First-principles data

Crystal & Symmetry & System & Method & Remark & ³⁵Cl principal hyperfine coupling constant of smallest magnitude [MHz] & Principal component of A(³⁵Cl) with the second-largest magnitude [MHz] & Largest-magnitude principal component of A(³⁵Cl) [MHz] \\
\hline
4H-SiC & P63mc & Cl on C's site, 4H polytype, charge 0, spin 1/2, on the hexagonal site of C, about Cs symmetry, nucleus: Cl with 3 Si at 2.20 to 2.51 Å, part of the defect, 2.51 Å from the atom with the most spin & HSE & the isotropic part lacks core polarization; in a test radical the isotropic part was over 25% off the all-electron value & 40.0 & 40.0 & 46.7 \\
alpha-Al2O3 & R-3c & Cl on O's site next to a vacancy of O, charge 0, spin 1/2, about C1 symmetry, nucleus: Cl with 4 Al at 2.17 to 2.33 Å, part of the defect, 2.27 Å from the atom with the most spin & HSE & the isotropic part lacks core polarization; in a test radical the isotropic part was over 25% off the all-electron value & 15.0 & 15.2 & 18.0 \\
C & Fd-3m & Cl on C's site, charge +2, spin 1/2, about C3v symmetry, nucleus: Cl with 4 C at 1.73 to 2.05 Å, part of the defect, 2.05 Å from the atom with the most spin & HSE & the isotropic part lacks core polarization; in a test radical the isotropic part was over 25% off the all-electron value & 60.2 & 60.2 & 141 \\